Calculated properties

r2SCAN + one-dimensional multiphonon theory with HSE06 coupling run on anatase TiO₂ (space group I4₁/amd), N substitutional on O (N_O), M_tot = 1 μ_B at q = +2, M_tot = 0 μ_B at q = +1, metastable state at q = +1 (remark: one charge is never the lowest (negative U); it has rearranged away from the named sites; a lower electronic state was found; one vibration describes it poorly; the host also self-traps holes; such values missed their lab check badly, and real capture can be far faster) finished: direct multiphonon capture cross-section at 300 K (hole capture at charge +1) = 3.6e-19 cm²
DD-r2SCAN run on indium gallium zinc oxide InGaZnO₄ (space group P2/m), complex of a Si substitutional on Ga and a vacancy on the In sublattice (Si_Ga–V_In), ordered cation arrangement, at the In site with 6 O nearest neighbours, mean distance 2.19 Å, net magnetization 2 μB in charge state 0 and 1 μB in charge state -1 (remark: one charge is never the lowest (negative U); the same atoms are lower as another defect; such values missed their lab check) finished: emission width at 0 K (electron capture at charge 0) = 0.52 eV
ωB97X-D3(BJ) run on intermediate of the gas-phase protolysis MoCp2Cl2 + N2H4 → Mo(NH2NH)Cp2Cl + HCl, total spin 0, its only reacting bonds being the reactant-side H-N and the product-side Mo-N finished: H-Cl distance (bond that the reaction forms) = 1.96 Å, H-Cl Mayer bond order (bond that the reaction forms) = 0.34
DD-r2SCAN run on ordered Hf₀.₅Zr₀.₅O₂ (space group Pc), N substitutional on O (N_O), 2Hf+1Zr-coordinated O site (mean 2.11 Å), net spin polarization 1 μB in the +2 charge state and 0 μB in the +1 charge state, +1 state taken in its metastable configuration (remark: such barriers missed their lab check, and real ones can be far lower) finished: classical capture barrier from the configuration-coordinate curves (electron capture at charge +2) = 1.56 eV, Marcus capture barrier (electron capture at charge +2) = 1.21 eV
r2SCAN meta-GGA run on non-crystalline In–Ga–Zn oxide with [In]:[Ga]:[Zn] = 1:3:6, O atom (bonded to 4 Zn; 3.05 Å from the defect) at interstitial H (charge -1; as a hydroxyl; nearest metals Ga at 2.3 Å, Zn at 2.3 Å, Zn at 2.6 Å, Zn at 2.7 Å and Zn at 2.8 Å) (remark: not checked against measurements; a learned potential made the glass; metals trap two of the electrons, and in HSE06 such forms are almost never as stable as charge +1; without the cell's charged background, about 0.2 eV higher per unit of positive charge; with the core hole its sign may differ) finished: initial-state O 1s binding-energy shift (relative to its element's mean in the defect-free film) = -0.17 eV, initial-state O 1s binding-energy shift (relative to the same atom without the defect) = 0.00 eV
RPBE//rev-vdW-DF2 run on the reaction Ni(Me-amd)2* → Ni(CH3NC(CH3)NCH2)(Me-amd)* + H* on Ni/Si-terminated NiSi(111) precovered with 1.3 Me-amd per nm², 1.54 nm² cell, Me-amd: N,N'-dimethylacetamidinate finished: activation barrier from the adsorbed reactant = 0.93 eV, energy of the transition state relative to the gas-phase reactant = -0.16 eV, energy of the transition state less that on the clean surface, both relative to the gas = 0.79 eV
ωB97M-V/SMD//B3LYP-D4 run on rupture of the Si–N linkage of Si(NH₂)₃–NHSiF₃ (a molecular model of silicon nitride) by HF and H₃O⁺ acting together in water, explicit solvation by 3 extra waters, 1 molar etchant in preassociated form, associative channel (remark: this method missed its lab check) finished: electronic energy of the first intermediate relative to the separated reactants (adduct) = -137.8 kJ/mol, electronic energy of the second transition state relative to the separated reactants (2 H transfers) = -136.2 kJ/mol, electronic energy of the second intermediate relative to the separated reactants (adduct) = -195.2 kJ/mol, electronic energy of the third transition state relative to the separated reactants (Si-O forms) = -162.3 kJ/mol
r2SCAN+rVV10 run on hydroxylated (101) face of α-cristobalite SiO₂ with 4.9 OH nm⁻² present as single silanols, band of the Si-H stretch of SiH bonded to two N and O (one mode per cell) at the reacting site after the step O-SiMe3* + SiH(NMe2)3 → O-SiH(NMe2)2* + SiMe3(NMe2) (earlier: SiMe3(NMe2) binds at O-H and loses NMe2 as HNMe2), in-plane cell area of 1.6 nm² (remark: the product may have lower forms) finished: mean length of the stretching bonds = 1.477 Å, Cartesian force constant between the bond's two atoms (along the bond) = 16.8 eV/Å²
ωB97M-V/SMD//B3LYP-D4 run on first intermediate in the aqueous cleavage of the Sn-O bond of Sn(CH3)2(OH)-OSn(OH)2CH3 (a cluster model of a tin-oxo resist) by HF2⁻, 3 further explicit waters, etchant at 1 mol/L, a path on which the metal first binds the new group; at this point: with the bond whole and a new group other than water on the metal finished: Sn-O Wiberg bond order (bond to the leaving group) = 0.66, intrinsic atomic orbital charge on the central Sn = 1.76 e, intrinsic atomic orbital charge on the leaving O = -1.02 e, Sn-F Wiberg bond order (new bond) = 0.37
harmonic transition-state theory on r2SCAN+rVV10//rev-vdW-DF2 run on HCOOH* → COOH* + H* on Rh(211) precovered with 9.4 CO/nm², in-plane cell area 1.07 nm² (remark: the same calculation in rev-vdW-DF2 missed its lab check on clean surfaces' barriers; the layer rearranges into a higher form than its reference, and a lower one may exist; the barrier may be too high, as the path starts above the reactants' lowest state; the slab's lower magnetic state isn't used) finished: log10 of the backward rate constant in s⁻¹ (300 °C, per site at unit coverages) = 5.0
HSE06 hybrid DFT run on monoclinic HfO₂, complex of a Nb substitutional on Hf and a Si substitutional on Hf (Nb_Hf–Si_Hf), M_tot = 1 μ_B at q = 0, M_tot = 2 μ_B at q = -1, metastable state at q = -1 (remark: such values missed their lab check) finished: relaxation energy (charge 0, from the geometry of charge -1) = 0.90 eV, Huang Rhys factor (charge 0, from the geometry of charge -1) = 16, effective phonon energy (charge 0, along the 0/-1 configuration coordinate) = 49 meV, relaxation energy (charge -1, from the geometry of charge 0) = 0.85 eV, Huang Rhys factor (charge -1, from the geometry of charge 0) = 16, effective phonon energy (charge -1, along the 0/-1 configuration coordinate) = 46 meV
r2SCAN+rVV10 run on amorphous Sc₂O₃ network, one triplet O2 molecule, most stable site in a single supercell, center 1.09 Å from the nearest unperturbed host atom, shortest guest–host distance d(O–Sc) = 2.15 Å (remark: not checked against measurements; a learned potential made the glass; bonds of the glass change; the search can miss sites where the gas takes an electron or reacts; the gas is partly an ion, which semilocal DFT favours; some of the gas's spin passes to the glass) finished: solution energy (from the free gas, negative if bound) = 1.73 eV, zero-point correction to the solution energy = 0.05 eV
r2SCAN+rVV10//rev-vdW-DF2 run on Al(C₂H₅)₃ adsorbed on the Al-terminated RuAl(100) surface pre-covered by 11.2 F nm⁻², in-plane cell area 1.07 nm² (remark: the same calculation in rev-vdW-DF2 missed its lab check on clean surfaces; the layer rearranges into a higher form than its reference, and a lower one may exist; it may split as it lands; it binds differently on the clean surface) finished: change in adsorption energy from the clean surface (positive if weaker) = 0.31 eV
rev-vdW-DF2 run on clean Al(111), ordered monolayer of the phosphonic acid C6H7O3P (R-PO(OH)2 → RPO3* + H2, R = phenyl), 1-molecule cell, 3.63 molecules/nm² (remark: not checked against measurements; a thicker slab binds a little more weakly) finished: reaction energy per molecule (from the uncoated surface and the gas, negative if favourable) = -3.52 eV, reaction energy per area (from the uncoated surface and the gas, negative if favourable) = -12.8 eV/nm²
DFT (PBEsol) run on W (space group Im-3m), Mo impurity on the (110) surface, unreconstructed vicinal (5 4 -1) surface, steps along [1-11], terrace width 11.6 Å, one Mo per 8.2 Å of step length, Mo substituting for a step-edge W atom (remark: converged only to about 0.04 eV) finished: change in the work function from the clean surface's = -0.04 eV
r2SCAN with half a core hole run on amorphous ternary oxide containing indium and gallium in a mole ratio of 2 to 1, O atom (of a hydroxyl; neighbours In at 2.13 Å (which has 6 O), In at 2.29 Å (6 O), In at 2.31 Å (5 O); H at 0.989 Å; 0.99 Å from the defect) at interstitial H (charge +1; as a hydroxyl; nearest metals In at 2.3 Å, In at 2.6 Å, In at 2.7 Å, In at 2.7 Å and Ga at 3.0 Å), 1 eV line broadening, absolute energy scale set by the measured peak of ZnO (remark: such values missed their lab check; a learned potential made the glass) finished: peak energy of the O K-edge absorption (5th of 5 peaks) = 545.8 eV